{"formula": "NiF2(110) facet", "case": "reaction Ni* + F* + HI(g) → NiI* + HF(g) at a top Ni atom (originally bonded to 5 F), 1.20 nm² surface cell", "xc": "RPBE//r2SCAN+rVV10", "remark": "not checked against measurements", "reaction energy of the ligand's uptake [eV]": -0.31}
{"formula": "pristine copper (111) substrate", "case": "C atom (bonded to 3 H and C; one of 2 alike) of intact adsorbed ZnEt2, adsorbate coverage of 0.67 per nm²", "xc": "r2SCAN+rVV10", "remark": "at best metastable, as a reacted form is lower", "shortest bond length C-H [Å]": 1.09, "longest bond length C-H [Å]": 1.10, "bond length C-C [Å]": 1.52, "height above the adsorbate-free surface's top heavy atom [Å]": 3.3}
{"formula": "hexagonal BN", "case": "N(B), at the measured lattice, charge +1, spin 1/2, about D3h symmetry, nucleus: N with 3 N at 1.38 Å, part of the defect and with the most spin", "xc": "r2SCAN on HSE06 geometries", "remark": "in a test radical the isotropic part was over 25% off the all-electron value", "isotropic ¹⁴N hyperfine coupling a [MHz]": 45.7, "axial ¹⁴N hyperfine coupling b (A∥ = a + 2b) [MHz]": 32.1}
{"formula": "trigonal Te", "sg": "P3121", "case": "interstitial Al", "xc": "hybrid DFT (HSE06)", "remark": "an unsure finite-size correction; a charge may not be stable; a lower state may be missing; spin-orbit coupling matters here, and is left out; this method missed its lab check", "transition level below conduction band (+3/+1) [eV]": 0.44}
{"formula": "carbon on the oxygen site with added hydrogen near the interface of a-HfO2 on a-InGaZnO4", "case": "z = 6.7 Å into amorphous InGaZnO4, with z = 0 at interface 1", "xc": "TASK", "remark": "one site in one model; the glass itself may hold the carrier; the passivant doesn't stay bonded at the defect; a nearby site is lower; a lower state of another sort isn't counted; includes a wider rearrangement of the stack; an unsure charge correction; the same calculation in HSE06 missed its lab check", "transition level above valence band of amorphous InGaZnO4 (+7/-1) [eV]": 1.59}
{"formula": "rutile GeO2", "sg": "P42/mnm", "case": "N on O's site next to Si on Ge's site, charge 0, spin 1/2, about C2v symmetry, nucleus: Ge with 6 O at 1.88 to 1.93 Å, 4.41 Å from the atom with the most spin", "xc": "hybrid DFT (HSE06)", "remark": "the isotropic part lacks core polarization", "principal ⁷³Ge hyperfine value (smallest in size) [MHz]": 1.12, "principal ⁷³Ge hyperfine value (middle in size) [MHz]": 1.13, "principal ⁷³Ge hyperfine value (largest in size) [MHz]": 1.22}
{"formula": "Pca2_1 HfO2 (111) slab in vacuum (5 cation layers)", "case": "polar c axis, coverage of 3 HCl per 45 Å² on each face", "xc": "r2SCAN+rVV10", "remark": "not checked against measurements", "mean bond length of OH bound to 3 cations (at the polarization's positive face) [Å]": 2.31, "mean Bader charge of OH bound to 3 cations (at the polarization's positive face) [e]": -0.69}
{"formula": "Ni in place of one Si atom in the top plane of the Si/Ti-terminated Ti5Si3(0001) surface", "xc": "r2SCAN+rVV10 on rescaled rev-vdW-DF2 geometries", "remark": "the same calculation in rev-vdW-DF2 missed its lab check on pure metals; the slab may have a lower magnetic state", "substitution energy (Ni taken from ferromagnetic solid Ni, Si returned to solid Si) [eV]": 1.73, "segregation energy (from the like site 5.1 Å deep, negative if this site is favored) [eV]": -0.04}
{"formula": "the reaction N2H4* → NH2NH* + H* on Ru(0001) precovered with 1.3 dmpd per nm²", "case": "1.59 nm² cell, dmpd: 2,4-dimethylpentadienyl", "xc": "harmonic transition-state theory on r2SCAN+rVV10//rev-vdW-DF2", "remark": "the same calculation in rev-vdW-DF2 missed its lab check on clean surfaces' barriers; any barrier to entering the layer is left out", "log10 of the reaction probability per collision from the gas (300 °C, if the layer doesn't block it)": 0.0}
{"formula": "In-Zn-O in the amorphous phase (In:Zn at. ratio 1:2)", "case": "O atom (bonded to 1 In and 3 Zn; 3.76 Å from the defect) at an O vacancy (charge 0; the missing O was bonded to 1 In and 3 Zn; nearest metals Zn at 1.7 Å, Zn at 1.8 Å, In at 2.2 Å, Zn at 2.7 Å and In at 3.0 Å)", "xc": "HSE06 on r2SCAN geometries", "remark": "such values missed their lab check; a learned potential made the glass; it may ionize in a larger cell; includes a lasting rearrangement of the glass", "quadrupole coupling C_Q of ¹⁷O [MHz]": -1.54}
{"formula": "α-Ga2O3:Sn (R-3c) with Sn_Ga on 6.25% of Ga sites, 2.6×10²¹ cm⁻³", "case": "neutral dopants in a periodic supercell, undoped r2SCAN lattice parameters, without SOC", "xc": "DFT (r2SCAN)", "remark": "the same calculation in HSE06 missed its lab check", "calculated change in the band gap on doping (between the host-like band edges) [eV]": -0.130}
{"formula": "atomic hydrogen adsorbed on the silicon-terminated (10-12) surface of TaSi2", "case": "hydrogen overlayer of 9.8 atoms/nm² (10 per cell), most loosely bound atom at its most stable binding site, others left adsorbed", "xc": "rev-vdW-DF2", "remark": "metastable, as a structure with another adatom moved lies lower", "vibrational frequency of H in the fixed host (lowest of three modes) [cm⁻¹]": 581, "vibrational frequency of H in the fixed host (middle of three modes) [cm⁻¹]": 1122, "vibrational frequency of H in the fixed host (highest of three modes) [cm⁻¹]": 1383}
{"formula": "bare Mo(110)", "case": "surface Mo atom (bonded to 10 Mo, and to 2 C and O of the adsorbate; 0.2 Å above the adsorbate-free surface's top heavy atom) beside the adsorbed product of the step CCTBA → CO* + C11H10Co2O5* (CCTBA dissociates at its Co-C bond), coverage 0.89 per nm²", "xc": "r2SCAN+rVV10", "remark": "the product may have lower forms", "shortest bond length Mo-Mo [Å]": 2.63, "longest bond length Mo-Mo [Å]": 3.31, "shortest bond length Mo-C (to the adsorbate) [Å]": 2.19, "longest bond length Mo-C (to the adsorbate) [Å]": 2.21, "bond length Mo-O (to the adsorbate) [Å]": 2.35}
{"formula": "C", "sg": "Fd-3m", "case": "B on C's site next to Be on C's site, charge 0, spin 1/2, about Cs symmetry, nucleus: C with 3 C at 1.50 to 1.52 Å and 1 Be at 1.68 Å, with the most spin", "xc": "PBEsol on HSE06 geometries", "remark": "probably depends on the cell's size", "isotropic ¹³C hyperfine coupling a [MHz]": 23.6, "axial ¹³C hyperfine coupling b (A∥ = a + 2b) [MHz]": 20.6, "net spin on the atom (in its Voronoi cell) [electrons]": 0.161}
{"formula": "Si0.5Ge0.5(100)-(2×1), with one Cl on each dimer atom", "case": "etch step H(g) → H (on its neighbour Si), with the surface's Si-Si parted (the first reaction of H• near the Si-Si back bond of (*GeCl)(*Si)2SiCl), near the site: one Si atom starts bonded to Si at 2.36, Si at 2.36, Si at 2.39, Ge at 2.41 Å, 1.22 nm² cell", "xc": "transition-state theory on HSE06-D3(BJ)//r2SCAN+rVV10 with a CCSD(T) cluster correction", "remark": "this method missed its lab check on barriers; another bond may react more easily; one random arrangement of the alloy; semilocal DFT tends to lower or remove radicals' barriers; the saddle may be that of another motion", "log10 of the rate of crossing the barrier in s⁻¹ (from the gas at 1 Torr, per free site, 25 °C)": 4.3, "log10 of the rate of crossing the barrier in s⁻¹ (from the gas at 1 Torr, per free site, 250 °C)": 4.7, "log10 of the rate of crossing the barrier in s⁻¹ (from the gas at 1 Torr, per free site, 600 °C)": 5.0}
{"formula": "Ga-Zn-O in the amorphous phase (Ga:Zn at. ratio 2:1)", "case": "O atom (bonded to 2 Ga and 1 Zn; 2.87 Å from the defect) at interstitial H (charge -1; as H on metal; nearest metals Zn at 1.7 Å, Zn at 1.7 Å, Ga at 2.5 Å, Ga at 3.1 Å and Ga at 3.3 Å)", "xc": "LAK on r2SCAN geometries", "remark": "such values missed their lab check; a learned potential made the glass; usually not the lowest form at this charge; includes a lasting rearrangement of the glass", "quadrupole coupling C_Q of ¹⁷O [MHz]": 5.74}
{"formula": "interfacial Cu at coincident Rh(111)/TiN(001)", "case": "interfacial solute density of one atom per 1.00 nm², 16:11 surface cells in coincidence at 4.3°, TiN side strained by 2.4% and -0.8%", "xc": "RPBE", "remark": "the same calculation in r2SCAN missed its lab check; an idealized interface, with no sites tried inside the TiN", "Rice-Wang change in the work of separation per solute atom (negative if embrittling) (solute on the Rh fracture surface) [eV]": -0.17}
{"formula": "HfO2 (monoclinic, (001) orientation) on SiO2 (amorphous)", "case": "O atom (bonded to 1 H at 0.97 Å and 2 Hf at 2.03 to 2.18 Å; bonded to the added H; 0.1 Å into the monoclinic HfO2 from the interface) at an O vacancy with added 2 H (charge +4; 0.5 Å into the amorphous SiO2 from the interface) in a stack", "xc": "hybrid DFT (HSE06)", "remark": "one small model of the interface; atoms move off their sites; the passivant doesn't stay bonded at the defect", "intrinsic-atomic-orbital (IAO) charge of O (ground state) [e]": -0.73}
{"formula": "SiH3Cl on tetragonal WSi2(112), Si-terminated, precovered with N(CH3)2 (4.0 nm⁻²)", "case": "surface cell area 1.24 nm²", "xc": "RPBE//rev-vdW-DF2", "remark": "the same calculation in rev-vdW-DF2 missed its lab check on clean surfaces", "adsorption energy (negative if bound) [eV]": 0.20, "change in adsorption energy from the clean surface (positive if weaker) [eV]": 0.05}
{"formula": "single Tl impurity in porous organosilicate glass (SiCOH) with methyl groups numbering two-thirds of the Si atoms", "case": "averaged over the lowest-energy site in each cell", "xc": "HSE06 on r2SCAN geometries", "remark": "not checked against measurements; the glass is a bond-switching model; inside a band", "transition level above valence band (+2/+1) [eV]": -0.32}
{"formula": "4H-SiC", "case": "substitutional vanadium impurity at the silicon site complexed with a substitutional magnesium impurity at the silicon site, 4H phase, net charge +1, total spin 1, silicon h site and silicon k site, approximate point group Cs", "xc": "DD-PBE0 on HSE06 geometries", "net spin on all the C atoms [electrons]": 1.82, "net spin on all the Mg atoms [electrons]": 0.10, "net spin on all the Si atoms [electrons]": 0.09, "net spin on all the V atoms [electrons]": -0.01}
{"formula": "AlN(10-10) with each surface Al terminated by one F and each surface N by one H", "case": "etch step *NH + HCl(g) → Cl (on 1 Al) + *NH-H (HCl splitting its H-Cl bond), 0.93 nm² surface cell", "xc": "HSE06-D3(BJ)//r2SCAN+rVV10", "calculated gap of the thin slab with its surface states (before the step) [eV]": 6.05, "highest occupied level of the slab (before the step, relative to vacuum) [eV]": -9.18, "lowest unoccupied level of the slab (before the step, relative to vacuum) [eV]": -3.14, "calculated gap of the thin slab with its surface states (at the transition state) [eV]": 6.04}
{"formula": "surface-fluorinated α-Al2O3(0001), 10.2 F nm⁻²", "case": "reaction Al(NH2)* + 2 F* → Al vacancy + AlF2(NH2)(g) at a top Al atom (originally bonded to 3 F and 3 O), restructured surface, 1.37 nm² supercell", "xc": "rev-vdW-DF2//r2SCAN+rVV10", "remark": "not checked against measurements; the surface has many rebuilt forms, and lower ones may exist", "desorption energy of the etch product [eV]": 4.91}
{"formula": "amorphous In-Ga-Zn oxide (In:Ga:Zn = 3:1:1)", "case": "Zn atom (bonded to 4 O at 1.97 to 2.05 Å), defect-free, quenched sample 5", "xc": "HSE06 on r2SCAN geometries", "remark": "such values missed their lab check; a learned potential made the glass", "quadrupole coupling C_Q of ⁶⁷Zn [MHz]": 15.6}
{"formula": "Ga vacancy near the SiO2 interface on both polar faces of Al0.25Ga0.75N", "case": "1.2 Å into the Al0.25Ga0.75N from interface 2, the N face, (000-1), of Al0.25Ga0.75N against SiO2, at a site bonded to 4 N, Fermi level at the VBM of Al0.25Ga0.75N, against α-Ga", "xc": "hybrid DFT (HSE06)", "remark": "one site in one model; the defect moves or rebonds away from this site; a hybrid's energy for a metal is a doubtful reference; not checked against measurements", "formation energy (charge -1) [eV]": 8.01, "formation energy (charge -2) [eV]": 9.89}
{"formula": "NbOI2-type monolayer TaOFCl oriented with F above and Cl below", "case": "initialized with a polar distortion and relaxed", "xc": "DFT-PBEsol", "remark": "the same calculation in r2SCAN+rVV10 missed its lab check; it has no polar well", "polar displacement of the metals along the metal-oxygen chain axis [Å]": 0.000}
{"formula": "GaN", "case": "Mn(Ga)–Al(Ga) pair, charge 0, spin 2, about Cs symmetry, nucleus: Ga with 4 N at 1.94 to 1.98 Å, 3.16 Å from the atom with the most spin", "xc": "hybrid DFT (HSE06)", "remark": "the isotropic part lacks core polarization", "principal ⁶⁹Ga hyperfine value (smallest in size) [MHz]": 10.3, "principal ⁶⁹Ga hyperfine value (middle in size) [MHz]": 10.5, "principal ⁶⁹Ga hyperfine value (largest in size) [MHz]": 12.3}
{"formula": "Ga-vacancy defect near the interface of a pseudomorphically strained Al0.25Ga0.75N epilayer on GaN(0001)", "case": "6.1 Å into the Al0.25Ga0.75N from interface 2, the N-face (000-1) of GaN against Al0.25Ga0.75N, site bonded to 4 N", "xc": "TASK", "remark": "one site in one model; a broken-symmetry spin state; the same calculation in HSE06 missed its lab check", "effective correlation energy U (charge 0) [eV]": 0.86}
{"formula": "Ir(111) surface with a 1/4 ML (2×2) oxygen overlayer in fcc hollow sites", "case": "Br atom (bonded to 3 Ir of the surface) of reacted TiBr4 (split into Br3Ti (on Ir and O) and Br (on Ir)), adsorbate coverage of 0.98 per nm²", "xc": "r2SCAN+rVV10", "remark": "other products may be lower", "shortest bond length Br-Ir (to the surface) [Å]": 2.61, "longest bond length Br-Ir (to the surface) [Å]": 2.64, "height above the adsorbate-free surface's top heavy atom [Å]": 0.9}
{"formula": "clean (111) surface of bixbyite Y2O3", "case": "ligand transfer O* + SO2Cl2 → O-SO2Cl* + Cl*, which hands Cl to a top Y atom (originally bonded to 5 O), 1.94 nm² surface cell", "xc": "ωB97M-V//r2SCAN+rVV10", "remark": "not checked against measurements; the ligand ends on another atom", "reaction energy (from the separated reactants to the product, at the best site found) [eV]": -4.71}
{"formula": "gas-phase ion-pair formation e⁻ + Ni(NMe2)2 → Ni(NMe2)⁻ + NMe2⁺ (rearranged) + e⁻", "xc": "B2GP-PLYP-D3(BJ)//ωB97X-D3(BJ)", "remark": "not checked against measurements; a ground state's spin is unsure", "thermochemical threshold energy at 0 K [eV]": 8.06}
{"formula": "Ti at the coherent interface of Ir(111) with Ru(0001)", "case": "one solute atom per 0.77 nm², matched at 1:1 surface cells, rotated by 0°, Ru strained by 0.5% and 0.5%", "xc": "RPBE", "remark": "not checked against measurements; an idealized interface, with no sites tried inside the Ru", "segregation energy from a substitutional site in bulk Ir (negative if bound) (most stable site) [eV]": 0.14}